First-principles data

With r²SCAN+U, we obtain for Y2MnGe4O12 (Cmme) a calculated bandgap energy of 2.36 eV. With DFT-HSE06, we obtain for Rb3Ce2US6 (C2/m) a calculated bandgap energy of 1.21 eV.